{"compound": "Ru(11-22) GB with O_i at site 3", "method": "DFT (r2SCAN)", "GB segregation energy E_seg per defect [eV]": -0.33, "EGB [J/m²]": 0.56, "grain-boundary free volume [Å]": 0.490}
{"compound": "Σ5(310) Ir grain boundary with C at interstitial sites 1 and 2", "method": "DFT (r2SCAN)", "grain-boundary free volume [Å]": 0.694, "specific grain boundary resistance [fΩ m²]": 1.058}
{"compound": "a Σ27(115) grain boundary in Cu with S for its roomy atom, in a 2-fold cell", "method": "r2SCAN (our DFT code, on a learned potential's structure, coarse mesh)", "GB segregation energy E_seg per defect [eV]": -0.75, "EGB [J/m²]": 0.45}
{"compound": "a-Mo0.33Si0.67/Si interface model 2 with Sn_Si in plane 2 (site 1, 4 Si in the first shell)", "method": "r2SCAN (our DFT code, on VASP's structure)", "segregation energy relative to the bulk [eV]": -0.1, "change in electron Schottky barrier height [eV]": -0.04}
{"compound": "As-for-Si substitution in layer 1 of a-Ti0.33(Si,Ge)0.67/Si0.5Ge0.5 interface sample 2 (site 1, NN: 2 Ge + 2 Si)", "method": "HSE06 + SOC", "segregation energy relative to the bulk [eV]": -1.07, "change in electron Schottky barrier height [eV]": -0.259}
{"compound": "insertion of AlH into the H3C–SiH3 bond", "method": "MP2 (PySCF, basis: jul-cc-pV(5+d)Z)", "insertion TS energy relative to isolated reactants [kJ mol⁻¹]": 122.17}
{"compound": "O adsorbed on an Ir/Ru/Ir(111) sandwich structure strained by +4%", "method": "the mean of r2SCAN and BEEF-vdW", "adsorption energy ΔE_O at θ = 1/4 ML [eV]": -1.87, "E_ads(O) from 1/4 to 1/2 ML [eV]": -1.20, "energy change on swapping the surface and subsurface layers under oxygen [eV/atom]": -0.20}
{"compound": "Σ = 19 (331) boundary in copper with one carbon atom in each of interstices 1 and 2", "method": "PET-MAD (a learned potential)", "GB segregation energy E_seg per defect [eV]": -0.0700, "EGB [J/m²]": 0.76, "grain-boundary free volume [Å]": 0.774}
{"compound": "Ru grain boundary on (10-12) with its tightly packed Ru atom replaced by S", "method": "r2SCAN (our DFT code, on a learned potential's structure, mesh ang: 32)", "GB segregation energy E_seg per defect [eV]": -1.72}
{"compound": "oxygen on a monolayer of Ru on Rh on Ru(0001) at +3% strain", "method": "the mean of r2SCAN and BEEF-vdW", "adsorption energy ΔE_O at θ = 1/4 ML [eV]": -3.04, "E_ads(O) from 1/4 to 1/2 ML [eV]": -2.53, "adsorption energy of oxygen on increasing the coverage from 1/2 to 1 ML [eV]": -1.96, "ΔWF at 1/4 ML coverage [eV]": 0.19, "perpendicular stretch frequency ν⊥ of O adatoms at 1/4 ML [1/cm]": 439, "energy change on swapping the surface and subsurface layers under oxygen [eV/atom]": 0.029}
{"compound": "B-doped a-Ni0.50Si0.50/Si contact (sample 3, dopant on Si site 1 in the film, coordination 1 Ni + 3 Si)", "method": "HSE06 + SOC", "segregation energy relative to the bulk [eV]": -0.38, "change in electron Schottky barrier height [eV]": 0.045}
{"compound": "oxygen chemisorbed on a one-atom-thick rhenium overlayer on the (111) face of palladium", "method": "r2SCAN (VASP)", "adsorption energy ΔE_O at θ = 1/4 ML [eV]": -3.64, "E_ads(O) from 1/4 to 1/2 ML [eV]": -3.49}
{"compound": "P-doped a-Ti0.50Si0.50/Si contact (sample 8, dopant on Si site 2 in the film, coordination 2 Ti + 4 Si)", "method": "r2SCAN (our DFT code, on VASP's structure)", "segregation energy relative to the bulk [eV]": -0.26, "change in electron Schottky barrier height [eV]": -0.08}
{"compound": "oxygen on Ru(0001), after 1 L of O2 at 200 K", "method": "kinetic Monte Carlo on the mean of r2SCAN and BEEF-vdW", "O_ads coverage [ML]": 0.28}
{"compound": "Sb dopant occupying Si site 2 in plane 1 of an amorphous Ti0.50Si0.50 contact to Si (2 Ti and 2 Si nearest neighbors, sample 10)", "method": "HSE06 (VASP, unrelaxed)", "segregation energy relative to the bulk [eV]": -1.66, "change in electron Schottky barrier height [eV]": -0.340}
{"compound": "Si¹⁺–O–Si⁴⁺ hop of boron in model A of the interface between (110) silicon and SiO2 (crossing path 34, Si–O–Si bond angle of 164°) subjected to +0.7% strain", "method": "HSE06 (VASP, on relaxed structures, arrangements: 3, mesh: 4, test path: True)", "E_mig [eV]": 1.05}
{"compound": "In dopant occupying Si site 10 in the amorphous Ti0.50Si0.50 contact film on Si (wide sample 6, neighboring atoms: 5 Ti and 3 Si)", "method": "HSE06 + SOC", "segregation energy relative to the bulk [eV]": -0.92, "change in electron Schottky barrier height [eV]": -0.002}
{"compound": "reaction between HF, CH3OH and F3Si–OSiF3", "method": "CCSD(T) at the basis limit", "reaction barrier [eV]": -0.118, "energy of reaction [eV]": -0.150}
{"compound": "As dopant occupying Si site 2 in plane 2 of an amorphous Ti0.50Si0.50 contact to Si (1 Ti and 4 Si nearest neighbors, sample 7)", "method": "HSE06 (VASP, unrelaxed, k points: 2)", "segregation energy relative to the bulk [eV]": -0.65, "change in electron Schottky barrier height [eV]": -0.310}
{"compound": "a-Ti0.50Si0.50/Si interface model 26 with B_Si in plane 3 (site 2, 4 Si in the first shell)", "method": "DFT (r2SCAN)", "volume increase due to the dopant [Å3]": -11.8, "energy remaining after the dopant is removed [eV]": 0.0015, "unrecovered volume change after removing the dopant (magnitude) [Å3]": 0.068}
{"compound": "a Σ11(113) grain boundary in Cu with S in hole 2 and O for its tight atom, in a 2-fold cell", "method": "r2SCAN (our DFT code, on a learned potential's structure, mesh ang: 32)", "GB segregation energy E_seg per defect [eV]": -0.33, "EGB [J/m²]": -0.13}
{"compound": "Ru (10-12) grain boundary with interstitial C at site 1 and substitutional O at the loose site", "method": "r2SCAN (our DFT code, on a learned potential's structure)", "specific grain boundary resistance [fΩ m²]": 0.995}
{"compound": "Ru (10-13) grain boundary with N at interstitial site 1 and substitutional O at the tight site", "method": "DFT (r2SCAN)", "grain-boundary free volume [Å]": 0.940, "specific grain boundary resistance [fΩ m²]": 0.686}
{"compound": "O/Pt(111) system at an applied strain of -0.5%", "method": "RPA (VASP, free layers: 2, layers: 4)", "adsorption energy of oxygen on increasing the coverage from 1/2 to 1 ML [eV]": 0.62}
{"compound": "oxygen on a monolayer of Al on Ag on Au(111)", "method": "r2SCAN (VASP)", "adsorption energy ΔE_O at θ = 1/4 ML [eV]": -4.34, "perpendicular stretch frequency ν⊥ of O adatoms at 1/4 ML [1/cm]": 416}
{"compound": "Ru (10-14) grain boundary with O at interstitial site 1, substitutional C at the loose site and substitutional S at the tight site", "method": "r2SCAN (CP2K, on a learned potential's structure)", "specific grain boundary resistance [fΩ m²]": 0.942}
{"compound": "oxygen on Ni(111) at -3% strain", "method": "HSE06 (VASP, k points: 12)", "adsorption energy ΔE_O at θ = 1/4 ML [eV]": -1.93, "ΔWF at 1/4 ML coverage [eV]": 1.85}
{"compound": "O2 on an Ir(111)-supported Rh monolayer with no preadsorbed species", "method": "r2SCAN (our DFT code, free layers: 2, k points: 12, layers: 6)", "remark": "may be unconverged", "initial work function before O2 adsorbs [eV]": 5.06}
{"compound": "the insertion of CF2 into H3Si-F", "method": "CCSD(T) (Psi4, jul-cc-pV(D+d)Z)", "insertion TS energy relative to isolated reactants [kJ mol⁻¹]": 73.14}
{"compound": "O/Rh(111) system at an applied strain of +0.5%", "method": "the mean of r2SCAN and BEEF-vdW", "adsorption energy ΔE_O at θ = 1/4 ML [eV]": -1.95, "E_ads(O) from 1/4 to 1/2 ML [eV]": -1.59, "adsorption energy of oxygen on increasing the coverage from 1/2 to 1 ML [eV]": -0.74, "ΔWF at 1/4 ML coverage [eV]": 0.59, "perpendicular stretch frequency ν⊥ of O adatoms at 1/4 ML [1/cm]": 460, "energy change on swapping the surface and subsurface layers under oxygen [eV/atom]": 0.00}
{"compound": "Σ13(510) grain boundary in Mo with a vacancy at the tight site", "method": "r2SCAN (VASP, on a learned potential's structure, cutoff ev: 450, mesh ang: 45, semicore: True)", "GB segregation energy E_seg per defect [eV]": -2.96, "EGB [J/m²]": 2.02}
{"compound": "Ru(11-24) GB with C_i at site 2", "method": "r2SCAN (our DFT code, on a learned potential's structure, mesh ang: 48)", "GB segregation energy E_seg per defect [eV]": -1.26}